Compound, Symmetry, System, expt., Functional, Remark, Theoretical E_gap [eV]
RaAg2SnTe4, "Ama2, orthorhombic", -, -, HSE06 hybrid DFT, -, 1.43
VTc2Rh, "Pmm2, orthorhombic", -, -, r2SCAN meta-GGA, -, 0.00
Ti3Re3Si2B, P-62m, -, -, DFT (PBE), -, 0.00
Cs3LaBr6, C2/c, -, -, HSE06 hybrid DFT, -, 5.37
LuWN3, C2/c, -, -, HSE06 hybrid DFT, -, 3.14
Ni2SbF6, "P-31m, trigonal", -, -, r2SCAN+rVV10, -, 0.00
LiBeBO3, Cc, -, -, HSE06 hybrid DFT, -, 9.74
Ra2AlSeBr5, "Cc, monoclinic", -, -, HSE06 hybrid DFT, -, 3.64
SrCa(O2)2, I-42d, -, -, HSE06 hybrid DFT, -, 5.21
Cs2AgAuBr6, "I4/mmm, tetragonal", -, -, HSE06 hybrid DFT, -, 0.81
GdMg8Ru, "P4/mmm, tetragonal", -, -, r2SCAN meta-GGA, -, 0.00
IrCu3H6, "P6_322, hexagonal", -, -, HSE06 hybrid DFT, -, 2.55
Hf4In3, P6/mmm, -, -, r2SCAN meta-GGA, -, 0.00
strontium aluminum fluoride, "C2/c, monoclinic", -, -, HSE06 hybrid DFT, -, 9.30
Tl2SnTeO6, "P-31c, trigonal", -, -, HSE06 hybrid DFT, -, 3.50
Tl5Lu3Y2O10, "C2/m, monoclinic", -, -, HSE06+D3, -, 2.21
K2PdBi2, Cmcm, -, -, r2SCAN+rVV10, -, 0.00
Na2BaAs2, I4/mmm, -, -, HSEsol, -, 0.06
AlPO4, P2/c, -, AlPO4 (phase not stated): optical gap = 8.1 eV, r2SCAN meta-GGA, -, 6.07
KCaSb, "P4/nmm, tetragonal", -, -, r2SCANh, -, 2.40
NaMgBi, F-43m, -, -, r2SCAN meta-GGA, -, 0.56
Cd3Zn3(BO3)4, "R3, rhombohedral", -, -, r2SCANh, -, 3.55
NiS2, P21/c, no spin, "NiS2 (vaesite, Pa-3): band gap = 0.3 eV (300 K, approximate value)", r2SCAN+rVV10, -, 0.00
BaSrHf2O6, "Pmma, orthorhombic", -, -, G0W0 with spin-orbit coupling, -, 5.92
VBN2, "C2/m, monoclinic", -, -, r2SCAN meta-GGA, -, 0.22
thallium(III) fluoride, "Pnma, orthorhombic", -, -, r2SCAN meta-GGA, -, 1.98
lanthanum oxycarbonate, "C2, monoclinic", -, -, r2SCAN+rVV10, -, 4.33
PmZnSbO, P4/nmm, -, -, HSE06 hybrid DFT, 4f levels left out, 0.84
Cs2MgSe2, "Ibam, orthorhombic", -, -, HSEsol, -, 3.24
AuClF, "I-42d, tetragonal", -, -, rev-vdW-DF2, -, 1.51
V6Ge2C, "P-62m, hexagonal", -, -, r2SCAN meta-GGA, -, 0.00
CsRaF3, "R3c, rhombohedral", -, -, DD-r2SCANH with spin-orbit coupling, -, 9.53